Computed values

HSE06 hybrid DFT gives a pair made of a substitutional B dopant and a substitutional N dopant in diamond cubic Si [Fd-3m, cubic] (charge -1, spin 1/2, about C3v symmetry, nucleus: Si with 4 Si at 2.36 to 2.38 Å, 3.78 Å from the atom with the most spin, mean of 6 alike) (remark: sensitive to the k-mesh) a Voronoi spin population of the atom of 0.011 electrons, a PAW-sphere s spin population of the atom of 0.001 electrons and a PAW-sphere p spin population of the atom of 0.003 electrons.